First-principles data

rhombohedral Ta2WB6 [R-3m, no. 166]
functional: r2SCAN
remark: doubtful: the cell and its end members may not have kept one structure
enthalpy of mixing ΔH_mix from the P6/mmm end members TaB2 and WB2: 4.161 meV atom⁻¹

TaW2B6 [R-3m]
functional: RPA@r2SCAN
remark: doubtful: the cell and its end members may not have kept one structure
enthalpy of mixing ΔH_mix from the P6/mmm end members TaB2 and WB2: -18.05 meV atom⁻¹